Computed values

amorphous InGaZnO₄ with a surface OH density of 6.9 nm⁻², surface Ga atom (bonded to H and 3 O; 1.0 Å below the adsorbate-free surface's top heavy atom) beside reacted B2H6 (split into B2H5 (on O) and H (on Ga)), surface coverage 0.86 nm⁻² by PBEsol ΔSCF on r2SCAN+rVV10 geometries (remark: its lab check passed, but had no case like this; one small patch, and a learned potential made the glass; the surface is metastable, as it has a lower form; other products may be lower) -> Ga 2p3/2 binding energy shift relative to the substrate peak 0.29 eV